First-principles data

SiH4* → SiH3* + H* on Rh(111) with 2.5 nm⁻² of preadsorbed N,N'-dimethylacetamidinate, 1.57 nm² cell, Me-amd: N,N'-dimethylacetamidinate; rev-vdW-DF2 (remark: this method missed its lab check on clean surfaces' barriers; it may split as it lands; the path may rise further; only an estimate, as no saddle converged); activation energy from the adsorbed reactant 0.11 eV
the reaction Hf(NH2)Cp2Cl* → HfCp2Cl* + NH2* on Hf/N-terminated HfN(100); optB88-vdW//rev-vdW-DF2 (remark: the same calculation in rev-vdW-DF2 missed its lab check); activation energy from the adsorbed reactant 0.81 eV
reaction Ir(CH2CHCHCH)(Cp)* → Ir(Cp)* + CH2CHCHCH* on Ir(100); rev-vdW-DF2 (remark: this method missed its lab check); activation energy from the adsorbed reactant 0.38 eV
reaction Ru(cymene)(chd)* → Ru(chd)* + cymene* on Ru(10-15), chd: 1,3-cyclohexadiene, cymene: p-cymene; RPBE//rev-vdW-DF2 (remark: an adsorbate's ring lies on the surface, and has nearly left its metal; the barrier may be too low, as DFT didn't follow the whole path); activation energy from the adsorbed reactant 0.78 eV
elementary step CH3OH* → CH3* + OH* on Mo(110) at an O precoverage of 8.0 nm⁻², cell cross-section 1.12 nm^2; optB88-vdW//rev-vdW-DF2 (remark: the same calculation in rev-vdW-DF2 missed its lab check on clean surfaces' barriers); activation energy from the adsorbed reactant 1.14 eV; activation energy of the reverse reaction from the separately adsorbed products 2.32 eV; transition-state energy relative to that on the clean surface, both referenced to the gas phase 0.02 eV